Calculated properties

r²SCAN+D3(BJ) run on AgAuF4 in Fmmm, K-on-Ag substitution (KAg), sublattice concentration 1/4 finished: computed largest energy gap near the Fermi level = 1.279 eV, computed electronic gap between occupied and empty levels = 1.197 eV
LDA run on ordered WS1.5Se0.5 in Cm, two-dimensional (2D) nanosheet, 1-layer slab (remark: doubtful) finished: ionisation energy = 5.58 eV
PBE run on TaVO5 in P21/m, (010) surface plane, film thickness 7.5 Å finished: average nearest-neighbor distance = 1.774 Å, slab thickness d between the centres of the outermost atoms = 6.246 Å, min. internuclear distance = 1.608 Å
BLYP+D3 run on Si2GeO6 in C2 (remark: doubtful) finished: mh* (harmonic average over directions) = 3.313 mₑ
PET-OMat-S (machine-learned potential) run on Y3TlZnAs4 in P-43m finished: atomic volume = 33.0 A^3/atom
PET-MAD-S 1.6 (machine-learned potential) run on anti-CdI2-type Ag2F, (11-20) surface plane, film thickness 4.4 Å finished: γ_surf = 0.78 J/m²
PBE+D3(BJ) run on BiSbTe3 in R3m, two-dimensional (2D) nanosheet, 1-layer slab finished: ΔEf = -0.08 eV atom⁻¹
LDA run on ordered Sn0.5Ge0.5O2 in Cmmm finished: computed largest energy gap near the Fermi level = 0.766 eV, computed electronic gap between occupied and empty levels = 0.766 eV
PBE run on Hg2ZnTeS2 in Imm2 finished: atomic volume = 27.5 A^3/atom
SCAN run on Hf3Ge3N8 in Imm2, neutral Ge-site vacancy (VGe) (5-fold site), 28-atom host supercell, chemical potentials taken from the elemental phases (remark: doubtful: it includes the strain energy of another functional's geometry) finished: E_f = 3.49 eV
LDA run on ordered In0.4Ga0.4Al0.2P in Imm2, (010) surface plane, film thickness 7.9 Å finished: ionisation energy = 5.45 eV
revPBE run on CoCu3 in Pm-3m, (111) surface plane, film thickness 6.1 Å finished: workfunction = 4.15 eV
r²SCAN run on K3B2Nb3O12 in P-62m finished: ΔEf = -2.79 eV atom⁻¹
MACE-MPA-0 (machine-learned potential) run on sulvanite-type Cu3TaS4 in P-43m finished: ΔEf = -0.63 eV atom⁻¹
r²SCAN run on TiW2 in Cmmm finished: ΔEf = -0.03 eV atom⁻¹
PBEsol run on IrPd2NiGe2 in P-4m2, (001) surface plane, film thickness 12.7 Å finished: workfunction = 4.76 eV
HSE06@PBE run on SnGe2SeTe2 in Cm, (010) surface plane, film thickness 6.3 Å finished: ionisation energy = 5.12 eV
LDA run on LaAl2Ge2 in P-3m1, (11-20) surface plane, film thickness 6.5 Å finished: average DOS within approximately ±0.2 eV of the Fermi level = 0.331 states/eV per atom
PBEsol+D3 run on In4Ga2P3As3 in P3m1, Se-on-P substitution (SeP) (site 1 of 3), doped with 11.1% selenium finished: computed electronic gap between occupied and empty levels = 0.000 eV
LDA run on MnInV2O8 in C2/m finished: magnetic moment = 0.33 μB/atom
PBEsol run on ordered W0.8Mo0.2 in R-3m, (0001) surface plane, film thickness 4.5 Å finished: γ_surf = 3.85 J/m²
HSE06@PBE run on ordered Ga0.5Al0.5N in Cm, (010) surface plane, film thickness 6.3 Å finished: CBM depth below vacuum = 3.30 eV
PBE run on W2AlN in P63/mmc, C-on-N substitution (CN), sublattice concentration 1/8 finished: ΔE_sub = 0.25 eV
HSEsol run on beta-Sn3N4 in P63/m, (0001) surface plane, film thickness 5.2 Å finished: CBM depth below vacuum = 5.49 eV
vdW-DF-C09 run on Nb6CdIn in Pm-3 finished: ΔEf = 0.11 eV atom⁻¹
PBEsol run on ScBiSb2Te6, two-dimensional (2D) nanosheet (remark: doubtful) finished: CBM depth below vacuum = 4.54 eV
PBEsol run on FePt2Ni in P4/mmm, neutral Pt-site vacancy (VPt), 32-atom host supercell, chemical potentials taken from the elemental phases finished: E_f = 2.13 eV
PBEsol run on VSi2 in Fddd finished: average DOS within approximately ±0.2 eV of the Fermi level = 0.481 states/eV per atom
PBEsol run on CuPt-ordered GaP0.5As0.5, (11-20) surface plane, film thickness 7.8 Å finished: computed bandgap energy = 1.01 eV; vs measured: bulk GaP0.5As0.5 (alloy, F-43m): band gap 2.05 eV
r²SCAN run on Al2O3 in R-3, neutral Al-site vacancy (VAl) (site 1 of 3), calculated in a cell of 40 atoms finished: mean outward displacement of first-shell atoms from the defect site = 0.134 Å, largest displacement of a host atom = 0.137 Å
HSE06 run on ordered Mg0.5Zn0.5O in P-4m2 finished: computed bandgap energy = 3.56 eV; vs measured: Mg0.5Zn0.5O (alloy): band gap 4.5 eV (film)
r²SCAN run on ZnTiIr2 in Fm-3m, W substituting for Ti, 25% W (remark: doubtful) finished: average DOS within approximately ±0.4 eV of the Fermi level = 0.557 states/eV per atom